DFT results

the reaction Al(N(CH3)2)I2* → AlI2* + N(CH3)2* on Al/Sc-terminated Al3Sc(111) was studied in r2SCAN+rVV10//rev-vdW-DF2 (remark: this method puts whole depositions too far uphill), where its reaction energy at infinite separation of the adsorbed species equals 0.44 eV.
Within ωB97M-V/C-PCM//B3LYP-D4, the process S(O)₂(OH)(OOH) + SiH(SiH₃)₃ → H₂SO₄ + Si(OH)(SiH₃)₃ in the aqueous phase (undissociated molecules at 1 mol/L in pure water, no explicit solvent) (remark: checked against only a few measurements) is found to have a free energy of reaction ΔGr (T = 25 °C) of -410.4 kJ mol⁻¹.
Within r2SCAN, 3C-SiC (F-43m) with B on 3.7% of the Si sites (1.8×10²¹ cm⁻³) (periodic array of neutral dopants, at the undoped r2SCAN lattice, no spin-orbit coupling) (remark: the same calculation in HSE06 missed its lab check) is found to have a computed host band gap change from the same number of free holes alone (jellium countercharge, no dopant atoms) of 0.046 eV, a m*_opt (undoped host + jellium, same hole concentration) of 0.719 mₑ and an unscreened plasma energy of the undoped host at the same hole concentration with a jellium background of 1.85 eV.
Mo(CO)6 adsorbed on bare monoclinic HfO2(-111) (coverage 0.76 per nm², intact) was studied in RPBE-D3//r2SCAN+rVV10 (remark: not checked against measurements), where its adsorption energy, defined as E(adsorbate/surface) − E(surface) − E(free adsorbate) equals -0.64 eV.
An O atom (bonded to 1 In and 2 Zn at 1.92 to 2.09 Å) in amorphous In-Ga-Zn-O (In:Ga:Zn = 4:2:3) (defect-free, quenched sample 3) was studied in LAK on r2SCAN geometries (remark: such values missed their lab check; a learned potential made the glass), where its ¹⁷O quadrupolar coupling constant C_Q equals 4.57 MHz.
Within PBEsol, the band of the symmetric C-H stretch of CH2 bonded to C and N (the higher in wavenumber of 2 such; one mode per cell) at the reacting site after the step Hf(NEtMe)4 → Hf(NEtMe)3* + NEtMe* on adsorbate-free Si(100) with tilted dimers in a p(2×2) arrangement (1.2 nm² cell) (remark: not checked against measurements; the product may have lower forms; rough, from few k-points) is found to have an infrared intensity per cell, sum of the two in-plane polarizations of 0.8 km/mol.
Interstitial H complexed with a B-for-Mg substitution in cubic MgO (magnesia) (Fm3̄m) (charge 0, C3v symmetry, local vibrational mode: the 3rd highest of 4) was studied in r2SCAN (remark: its lab check passed, but had no case like this), where its Δω_harm (H→D at the defect) equals -23.2 1/cm, its ν(H)/ν(D) (harmonic, H → D at the defect) equals 1.027 and its change in harmonic wavenumber when the defect's boron-11 atom is replaced by boron-10 equals 27.9 1/cm.
Within LAK on r2SCAN geometries, an O atom (bonded to 3 In and 1 Ga; 2.52 Å from the defect) at interstitial H (charge +1; as a hydroxyl; nearest metals In at 2.5 Å, Ga at 2.6 Å, In at 2.7 Å, In at 2.7 Å and In at 2.8 Å) in amorphous In-Ga-Zn-O (In:Ga:Zn = 3:1:1) (remark: such values missed their lab check; a learned potential made the glass) is found to have a ¹⁷O quadrupolar coupling constant C_Q of -2.93 MHz.
Interstitial H complexed with a substitutional B atom in diamond (carbon) (in its lowest form at each charge) was studied in HSE06, where its lowest principal elastic dipole moment at charge 0 (positive sign: defect expands the lattice) equals 9.4 eV, its second-largest principal component of the elastic dipole tensor for charge state 0 (positive if the defect expands the lattice) equals 10.9 eV and its highest principal component of the elastic dipole tensor, P_max (charge state 0, positive for expansion of the host) equals 16.7 eV.
An O atom (bonded to 2 In and 1 Ga; 3.92 Å from the defect) at interstitial H (charge -1; as H on metal; nearest metals Zn at 1.7 Å, In at 2.0 Å, Ga at 2.4 Å, Zn at 3.0 Å and Ga at 3.1 Å) in amorphous InGaZnO4 (cooled at 3 K/ps) was studied in LAK on r2SCAN geometries (remark: such values missed their lab check; a learned potential made the glass; usually not the lowest form at this charge; the sign means little, as η is near 1), where its ¹⁷O quadrupolar coupling constant C_Q equals -4.13 MHz.
Within r2SCAN+rVV10//rev-vdW-DF2, Mo(110) with adsorbed CHCHCHCHCHO (remark: the same calculation in rev-vdW-DF2 missed its lab check) is found to have an E_form (ref. CH₄(g), H₂O(g), H₂(g)) of 3.30 eV.
cubic CoSi₂ (cobalt disilicide) (Fm3̄m) (fluorite-type structure, under a constant hydrostatic pressure of 4 GPa, in shear on (001) along [110], other stresses relaxed, stress and strain counted from the hydrostatic state) was studied in r2SCAN (remark: past the first instability in r2SCAN), where its interatomic distance of the Si-Si neighbours stretched most by the load at 14% strain in shear equals 2.846 Å.
Ti on In's site in bixbyite In2O3 (Ia-3) (on the 24d site with 6 O neighbours at a mean 2.19 Å) was studied in r2SCAN (remark: this charge state isn't settled), where its dNN(Ti–O) at q = +1 equals 1.95 Å and its displacement of Ti from the lattice site in charge state +1 equals 0.02 Å.
Within harmonic transition-state theory on rev-vdW-DF2, the reaction Ti(N(CH3)2)* → Ti* + N(CH3)2* on Al-terminated Al3Ti(110) (remark: this method missed its lab check on barriers; the program warned about an electronic state) is found to have a log10(k1/s⁻¹), forward step, T = 200 °C of 3.6, a log10(k1/s⁻¹), forward step, T = 300 °C of 5.2, a log10(k1/s⁻¹), forward step, T = 400 °C of 6.3 and a log10 of the backward rate constant in site⁻¹ s⁻¹ at 300 °C and unit coverages of 9.3.
F-atom loss on electron ionization of gaseous SiOF(OH) (products: SiO(OH)⁺ + F + 2 e⁻) was studied in PBE0-D3(BJ)//ωB97X-D3(BJ) (remark: not checked against measurements), where its 0 K thermochemical threshold energy equals 15.36 eV.
Within HSE06-D3//r2SCAN+rVV10, MgCp2 adsorbed on bare α-quartz SiO2(0001), closed by siloxane bridges (coverage 0.70 per nm², intact) (remark: not checked against measurements) is found to have an adsorption energy, defined as E(adsorbate/surface) − E(surface) − E(free adsorbate) of -0.56 eV.